YRuSi (P4/nmm), Ti substituting for Ru (Ti_Ru), 1 out of 8
functional: rMS-RPBEl
density of electronic states g(E) within roughly 0.4 eV on either side of the Fermi level: 0.681 states/eV per atom

TaMoReS6 (Cm), 2D sheet, 2 ML
functional: HSE06+D3
computed band-gap energy: 1.4 eV

Mg2Pt9Ni (P4/mmm)
functional: r²SCAN
unit-cell edge length a: 3.894 Å
c: 11.72 Å

Ta4Ir5 (I4/mmm)
functional: r2SCAN+SOC
computed band-gap energy: 0.0 eV

Cs2PbGeSb2 (Cm)
functional: HSE06
excess enthalpy over a mechanical mixture of P63mc CsGeSb and P63mc CsPbSb: 15.70 meV/atom

TiIr5(100) (Cmmm), slab thickness = 7.6 Å
functional: HSE06
computed band-gap energy: 0.0 eV

In2SSe2 (C2/m), 2D sheet, 1 layer thick
functional: rVV10
effective mass of electrons: 0.20 m_e

hexagonal gadox(11-20) (P-3m1), slab thickness = 7.6 Å
functional: GGA-PBEsol
average nearest-neighbor distance: 2.304 Å
slab thickness d between the centres of the outermost atoms: 5.909 Å
shortest interatomic distance: 2.156 Å

RuPS (P21/c), (001) surface, 10.8 Å film
functional: HISS
valence band maximum below the vacuum level: 5.8 eV

LaNiO2 (P4/mmm), Ag substituting for Ni (Ag_Ni), 1 out of 8
functional: BEEF-vdW
remark: doubtful: it includes the strain energy of another functional's geometry
substitution energy E_sub: 1.2 eV

Ga5P3As2 (Cm), (010) surface, 7.8 Å film
functional: GGA-PBEsol
surface energy: 0.8 J/m²

monoclinic gallium sesquisulfide, Pb substituting for Ga (Pb_Ga) (site 2 of 2), 1 out of 12
functional: HISS
computed largest gap near EF: 1.524 eV
computed occupied-unoccupied gap: 1.016 eV
cell spin magnetic moment: 1 μ_B
maximum local spin moment: 0.273 μ_B
experiment: undoped Ga2S3 (α, monoclinic, Cc): optical gap = 3.44 eV

Li3IrO4 (P-1), neutral missing O atom (v_O) (next to 1 Ir and 5 Li), simulation box of 32 atoms
functional: r²SCAN
remark: doubtful
cell spin magnetic moment: 0.334 μ_B
maximum local spin moment: 0.863 μ_B

rock-salt barium monoxide, As substituting for O (As_O), 1 out of 16
functional: EV93
cell spin magnetic moment: 0.996 μ_B
maximum local spin moment: 0.304 μ_B

BaLaZn2Si2 (P-3m1), Ga substituting for Zn (Ga_Zn), 1 out of 8
functional: GGA-PBEsol
density of electronic states g(E) within roughly 0.4 eV on either side of the Fermi level: 0.518 states/eV per atom

YTiIr2Al(100) (I-4m2), slab thickness = 6.0 Å
functional: LDA
remark: doubtful: it includes the strain energy of another functional's geometry
surface energy: 2.1 J/m²